formula  symmetry  system  method  remark  energy of substitution [eV]
YPdSn  No. 157  nickel dopant on a palladium site (next to 6 Sn and 3 Y), 1 out of 9  GGA-PBEsol  -  0.6
Ca2Pd4SnSi3  No. 115  germanium dopant on a silicon site (5-fold site), 1 out of 12  HSE06  doubtful: it includes the strain energy of another functional's geometry  0.1
BeZn4Te5  No. 160  lithium dopant on a zinc site (site 3 of 4), 1 out of 16  r²SCAN  -  0.0
W2As3  No. 12  lithium dopant on a tungsten site (6-fold site), 1 out of 12  r²SCAN  -  0.3
Zr2Si  No. 140  bismuth dopant on a silicon site, 1 out of 8  PET-OMat-S (machine-learned potential)  -  2.0
TaSn4S6Se4  No. 156  bismuth dopant on a tin site (site 2 of 4), 1 out of 12  rVV10  -  1.0
KSr2InBr6  No. 146  tellurium dopant on a bromine site (site 1 of 2), 1 out of 18  MACE-MPA-0 (machine-learned potential)  -  2.3
CdHg5Te6  No. 1  gold dopant on a mercury site (site 3 of 5), 1 out of 10  r2SCAN+D3(BJ)-ATM  -  0.7
Ca5Au4In  P4/mmm  Pt substituting for Au (site 2 of 2), 1 in 16  r²SCAN  -  -0.2
La2Cu2O5  No. 55  hafnium dopant on a copper site, 1 out of 8  HSE06  doubtful: it includes the strain energy of another functional's geometry  -7.5
La5GaTe8  No. 82  yttrium dopant on a lanthanum site (site 2 of 2), 1 out of 10  r²SCAN  -  0.8
Ga4NAs2Sb  No. 82  phosphorus dopant on a nitrogen site, 1 out of 4  optPBE-vdW  doubtful: it includes the strain energy of another functional's geometry  -0.6
α′-Ag3In  No. 221  nickel dopant on a silver site, 1 out of 24  LDA  doubtful: it includes the strain energy of another functional's geometry  0.5
NbWMoCu  No. 216  cobalt dopant on a copper site, 1 out of 8  SevenNet-0 (machine-learned potential)  -  -0.5
Mg2OS  No. 59  polonium dopant on a sulfur site, 1 out of 8  GGA-PBEsol  -  2.9
alpha-SnS  Pnma  Cd substituting for Sn, 1 in 16  r²SCAN  -  0.1
L10 CoPt  P4/mmm  Be substituting for Co, 1 in 16  PET-OMat-S (machine-learned potential)  -  -0.7
TiWCo3Al3  No. 115  nickel dopant on a cobalt site (next to 4 Al, 4 Co and 4 W), 1 out of 12  HSE06  doubtful: it includes the strain energy of another functional's geometry  -0.1
Hf5Zr2C3N4  No. 8  selenium dopant on a nitrogen site (site 3 of 4), 1 out of 12  MACE-MPA-0 (machine-learned potential)  -  3.3
InGa3PAs3  No. 25  beryllium dopant on a gallium site (next to 3 As and 1 P), 1 out of 12  r²SCAN  doubtful  0.8
Mg9GaSn2  P4/mmm  Al substituting for Sn, 1 in 8  PET-MAD-S 1.6 (machine-learned potential)  -  0.6
Ti3VSi8  C2  Al substituting for Si (site 5 of 6), 1 in 24  HSE06  -  -0.1
MgLaSn2  No. 121  gold dopant on a magnesium site, 1 out of 8  GGA-PBEsol  -  0.1
NbWCr2  No. 123  hafnium dopant on a tungsten site, 1 out of 8  LDA  doubtful: it includes the strain energy of another functional's geometry  0.2